Calculated properties

La2LuY3Bi6 in No. 12; LDA (remark: doubtful: it includes the strain energy of another functional's geometry); heat of formation: -0.95 eV atom⁻¹
Ba2SrMg2As4 in C2/m; r²SCAN+SOC; heat of formation: -1.21 eV atom⁻¹
Sr2CaAl in No. 123; PBEsol+SOC (remark: doubtful: it includes the strain energy of another functional's geometry); heat of formation: -0.04 eV atom⁻¹
Pd2Au2Zn in No. 139; PET-OMAD-S (machine-learned potential); heat of formation: -0.31 eV atom⁻¹
NbV2SiC4 in No. 156; PET-OMAD-S (machine-learned potential); heat of formation: 0.11 eV atom⁻¹
Ti2N2O in No. 12; vdW-DF-cx (remark: doubtful: it includes the strain energy of another functional's geometry); heat of formation: -2.06 eV atom⁻¹
Lu4N2S2Se in No. 12; vdW-DF-C09 (remark: doubtful: it includes the strain energy of another functional's geometry); heat of formation: -2.12 eV atom⁻¹
YZrInGa in F-43m; MACE-MPA-0 (machine-learned potential); heat of formation: -0.35 eV atom⁻¹
BaPd in P63/mmc; HSE06; heat of formation: -0.68 eV atom⁻¹
Ba2Sb2O7 in Imma; SevenNet-l3i5 (machine-learned potential); heat of formation: -2.03 eV atom⁻¹
MoNi in No. 123; HSE06; heat of formation: 0.17 eV atom⁻¹
LiTaF6 in C2/m; PET-MAD-S 1.6 (machine-learned potential); heat of formation: -3.50 eV atom⁻¹
CsScCdBr6 in P312; PBEsol; heat of formation: -1.61 eV atom⁻¹
Cs2LaAgI6 in P-3m1; optB88-vdW; heat of formation: -1.66 eV atom⁻¹
AlB6N4P3 in R3m; r2SCAN; heat of formation: -0.51 eV atom⁻¹
BaCa2I2Br4 in C2; PBEsol; heat of formation: -2.11 eV atom⁻¹